LDA on r2SCAN+rVV10 geometries gives a shorted capacitor of polar (Pca21) ZrO2 (001) between V-ended VN(111) electrodes (8 cation planes thick, rock-salt VN strained to fit the film, abrupt single-domain model, polarization counted from cubic fluorite) (remark: not checked against measurements; the electrode is strained by up to 5.0%) an out-of-plane electric field in the film (negative when opposite to the polarization) of 2.1 MV/cm.
RPBE on r2SCAN+rVV10 geometries gives a shorted capacitor of wurtzite Al0.67Sc0.33N (0001) between Pt(111) electrodes (8 cation planes thick, ordered alloy with zigzag chains of the rarer cation, fcc Pt strained to fit the film, abrupt single-domain model, with Ti in place of the metal of the electrode's first plane at its top interface, polarized toward the top interface) (remark: not checked against measurements; an electrode reconstructed) an out-of-plane electric field in the film (negative when opposite to the polarization) of -4.6 MV/cm.
RPBE on r2SCAN+rVV10 geometries predicts that an MFM capacitor at V = 0 (film: Pca21 Hf0.5Zr0.5O2 (001), both electrodes: W (110)) (8 cation planes thick, ordered alloy, bcc W strained to the oxide's in-plane lattice, abrupt single-domain model, P relative to fluorite (cubic), top W electrode with its interface plane replaced by Nb, P away from the top interface) (remark: not checked against measurements) has an out-of-plane electric field in the film (negative when opposite to the polarization) of 4.6 MV/cm.
RPBE on r2SCAN+rVV10 geometries gives a (001)-oriented tetragonal PbZr0.5Ti0.5O3 film (P4mm) sandwiched between shorted oxygen-terminated IrO2(101) electrodes (11 cation planes thick, ending in (Zr,Ti)O2, ordered alloy, rutile IrO2 strained to fit the film, abrupt single-domain model) (remark: not checked against measurements; the electrode is strained by up to 5.9%; an electrode reconstructed) an out-of-plane electric field in the film (negative when opposite to the polarization) of -5.1 MV/cm.
r2SCAN+rVV10 gives a TiN(111)/t-ZrO2(100)/TiN(111) capacitor (P42/nmc film, N-terminated electrodes) under short-circuit boundary conditions (d = 8 cation planes, strain-clamped to the polar phase, pseudocubic (pc) setting, in-plane 4-fold axis along the polar phase's long axis, rock-salt TiN coherently strained to it, sharp single-domain model) (remark: not checked against measurements; an electrode reconstructed) a strength of the electric field in the film perpendicular to its plane of 0.0 MV/cm.
LDA on r2SCAN+rVV10 geometries gives a shorted capacitor of tetragonal (P42/nmc) HfO2 (100) between RuAl(110) electrodes (8 cation planes thick, clamped to the polar phase's lattice, pseudocubic indices, fourfold axis in the plane along the polar phase's long axis, CsCl-type RuAl strained to fit the film, abrupt single-domain model) (remark: not checked against measurements; the film's middle turned polar) a strength of the electric field in the film perpendicular to its plane of 0.9 MV/cm.
TASK on r2SCAN+rVV10 geometries gives a shorted capacitor of polar (Pca21) Hf0.5Zr0.5O2 (001) between Ta-ended TaN(111) electrodes (8 cation planes thick, ordered alloy, rock-salt TaN strained to fit the film, abrupt single-domain model, polarization counted from cubic fluorite, with 1 O removed for each outermost cation at its top interface, polarized toward the top interface) (remark: not checked against measurements; an electrode reconstructed) an out-of-plane electric field in the film (negative when opposite to the polarization) of -3.5 MV/cm.
RPBE on r2SCAN+rVV10 geometries gives an MFM capacitor at V = 0 (film: Pca21 ZrO2 (111), both electrodes: Ru (0001)) (6 cation planes thick, hcp Ru strained to fit the film, abrupt single-domain model, polarization counted from cubic fluorite, with 1/2 F added for each outermost cation at its top interface, polarized away from the top interface) (remark: not checked against measurements) an out-of-plane electric field in the film (negative when opposite to the polarization) of 1.4 MV/cm.